DFT results

## Li3NaS2 [Pn-3m, cubic]
PET-OMAD-S (machine-learned potential) results
incompressibility: 36 GPa

## RhNb [P4/mmm, tetragonal]
PBEsol results
incompressibility: 245 GPa